Pb(Bi) in bismuth antimonide BiSb in P21/m, monoclinic (25% Pb) was studied in DFT (PBE), where its calculated highest occupied to lowest unoccupied eigenvalue gap equals 0.000 eV. When Co (Fm-3m) is measured, the saturation moment per atom is 1.74 μB (fcc, saturation magnetization). Co in Fm-3m was studied in DFT (r2SCAN), where its magnetic moment equals 1.8 μ_B/atom. Cd2SSe(11-20) surface in P3m1, trigonal (8.4 Å film) was studied in PET-OMat-S (machine-learned potential), where its surface formation energy equals 0.3 J m⁻². the cadmium lead selenide CdPbSe2 in P4/mmm, tetragonal was studied in SCAN, where its electronic density of states near the Fermi level (within about 0.4 eV) equals 0.131 states/eV per atom. Within MACE-MPA-0 (machine-learned potential), a (11-20) slab of titanium tungsten tantalum carbide TiWTaC3 in P3m1, trigonal (6.2 Å film) is found to have a surface formation energy of 2.7 J m⁻². Within LAK, GaAl3As3Bi(11-20) surface in R3m, rhombohedral (10.3 Å film) is found to have an ionization potential (IP) of 4.8 eV. Within DFT (PBEsol), Al5P3As2 in Imm2, orthorhombic is found to have a calculated E_g^dir of 1.196 eV. Within rSCAN, a 2D slab of PbBrI in R3m, rhombohedral (2 layers) (remark: doubtful) is found to have an electron affinity of 3.8 eV.